MnMoNb₄ (space group P4/mmm, #123); r2SCAN; real part ε1 of the complex permittivity for 633 nm light -2.5; ε″(633 nm) 34
NpSb₂ (space group Cmce, #64); r2SCAN+rVV10; Np-6d N(EF) per eV per Np atom 0.13; Np-5f N(EF) per eV per Np atom 0.34; Sb-5s N(EF) per eV per Sb atom 0.013; Sb-5p N(EF) per eV per Sb atom 0.16
LaSc3(BO3)4 (space group C2/c); r2SCAN; K0 154 GPa
alpha-Co₃Sn₂; r2SCAN; average atomic basin volume of cobalt from Bader analysis 12.7 Å^3; average atomic basin volume of tin from Bader analysis 19.3 Å^3
Ba₆Cl₂Se₃Te (space group C2/m, #12); r2SCAN+rVV10; nearest-neighbour Ba–Se distance 3.21 Å; nearest-neighbour Ba–Cl distance 3.33 Å; nearest-neighbour Ba–Te distance 3.38 Å
Mn₂Pd₃Pt₄ (space group C2/m, #12); r2SCAN; density of states at the Fermi energy including spin-orbit interaction 0.72 per eV per atom
In₃Ni₅Sn₂ (space group Cmcm, #63); r2SCAN; density of states at the Fermi level 0.40 per eV per atom
AgScZn₂ (space group Fm3̄m, #225); r2SCAN (remark: metallic, and in good metals electrons carry most of the heat); electronic heat conductivity λe at room temperature by the Wiedemann–Franz–Lorenz law 33 W/(m K); bulk/shear modulus ratio 2.32; longitudinal wave speed cL 4.58 km/s; sound velocity vT (shear mode) 2.40 km/s; mean acoustic wave velocity 2.68 km/s; θ_Debye 314 K; lower limit of lattice thermal conductivity 0.81 W/(m K)